Task: estimate the GGA-PBEsol result for the (001) tetragonal tungsten disilicide surface (7.8 Å slab).
Answer: density of states within about 0.2 eV of the Fermi energy 0.592 states/eV per atom

Task: estimate the LDA result for the (11-20) NiAs-type titanium arsenide surface (9.0 Å slab).
Answer: work function 4.35 eV

Q: What does LDA give for Zr2RuC (P63/mmc, #194)?
A: The density of states within about 0.4 eV of the Fermi energy is 0.639 states/eV per atom.

Task: estimate the GGA-PBEsol result for the (010) surface of mohite (dicopper tin trisulfide) (11.4 Å slab).
Answer: electron affinity 4.85 eV

Q: What does GGA-PBEsol give for Zn at the In position (Zn_{In}) (site 1 of 5) in ordered InP0.2As0.8 (Cm, #8) (6.67% Zn doping)?
A: The computed HOMO-LUMO gap is 0.000 eV.

Q: What does MACE-MPA-0 (machine-learned potential) give for a neutral native Cd interstitial (Cd_{i}) in ordered Mg0.75Cd0.25Te (P-43m, #215) (pure-element reservoirs, 32-atom supercell)?
A: The energy of formation is 1.77 eV.

When ZrO2 (phase not stated) is measured, the electron affinity is 2.5 eV.
Task: estimate the HSE06@PBE result for the (100) ferroelectric orthorhombic zirconia surface (10.5 Å slab).
Answer: electron affinity 3.08 eV

Q: What does GGA-PBEsol give for the (10-10) Sc2InAl3N6 surface (P31m, #157) (14.8 Å slab)?
A: The ionization energy is 4.28 eV.

Task: estimate the GGA-PBE result for CoAuSi2 (Pmc21).
Answer: lowest zone-center optical phonon frequency (negative if imaginary) 54.56 cm-1

Task: estimate the GGA-PBE result for a neutral Cs vacancy in Cs2SbCl6 (I41/amd) (36-atom cell) (remark: doubtful).
Answer: net μ_spin per cell 0.238 μB and largest on-site spin moment 0.031 μB

Q: What does r²SCAN give for a (001) slab of palladium diarsenide (around 9 angstroms thick, outermost arsenic swapped out for bismuth)?
A: The density of states within about 0.2 eV of the Fermi energy is 0.482 states/eV per atom.

Q: What does GGA-PBE give for a neutral Li interstitial (Li_{i}) in SrHfMoO6 (F-43m, #216) (36-atom simulation cell)?
A: The computed widest band gap in the vicinity of the Fermi level is 1.522 eV and the computed HOMO-LUMO gap is 0.000 eV.

Q: What does GGA-PBE give for O at the N position (O_{N}) (site 2 of 2) in Hf5ZrN6 (C2/m, #12) (16.7% O doping)?
A: The density of states within about 0.4 eV of the Fermi energy is 0.322 states/eV per atom.

Task: estimate the HSEsol result for the (11-20) surface of NaBeAs (P63/mmc) (9.6 Å film).
Answer: computed E_gap 2.13 eV

Q: What does GGA-PBEsol give for a (10-10) film of CrFe2 (about 10 Å thick ({211} on the underlying cubic axes))?
A: The work function is 4.53 eV.

Task: estimate the WC result for the (10-10) CuZn surface (R-3m, #166) (6.0 Å slab) (remark: doubtful: it includes the strain energy of another functional's geometry).
Answer: surface energy 1.74 J/m²

Task: estimate the PBE+D3(BJ) result for a 2D form of SnPtS2Se2 (P2/m, #10) (2 monolayers).
Answer: electron affinity 4.70 eV

Q: What does GGA-PBEsol give for Au at the Ag position (Au_{Ag}) in gamma-CuTi-type TiAg (1 of 16 replaced)?
A: The density of states within about 0.4 eV of the Fermi energy is 0.558 states/eV per atom.

Q: What does GGA-PBEsol give for a neutral vacant Bi site (Va_{Bi}) in TlBiSeTe (R3m, #160) (28-atom simulation cell)?
A: The mean radial displacement of the defect's first coordination shell (positive outward) is 0.115 Å and the largest atomic shift in the host crystal is 0.216 Å.

Q: What does revTPSS give for Sb at the Sn position (Sb_{Sn}) (next to 4 S and 2 Te) in ordered SnS1.5Te0.5 (Ima2, #46) (1 of 8 replaced)?
A: The computed HOMO-LUMO gap is 0.000 eV.

Experimentally, CdTiO3 (R-3) has a = 5.26, c = 14.94 Å (E2_2 (ilmenite type)) and a density of 5.8 g/cm³ (ilmenite).
Q: What does r²SCAN give for ilmenite cadmium titanate?
A: The a-axis length is 5.260 Å, the c lattice constant is 14.92 Å, the volumetric mass density is 5.805 g/cc, the ⟨dNN⟩ is 1.958 Å and the shortest interatomic distance is 1.890 Å.

As measured, Fe3N (P6322) has a = 4.698, c = 4.379 Å (siderazot).
Q: What does GGA-PBEsol give for triiron nitride (P6322, #182)?
A: The a-axis length is 4.577 Å and the c lattice constant is 4.263 Å.

Q: What does GGA-PBEsol give for a neutral Zn vacancy (site 3 of 4) in MgCdZn4O6 (P3m1) (36-atom cell) (remark: doubtful: the moment doesn't fit the electron count, so bands are partly filled on this k-mesh)?
A: The net μ_spin per cell is 1.839 μB and the largest on-site spin moment is 0.312 μB.

Task: estimate the HSE06@PBE result for the (11-20) InGaAlAs3 surface (P3m1, #156) (4.1 Å slab).
Answer: ionization energy 5.75 eV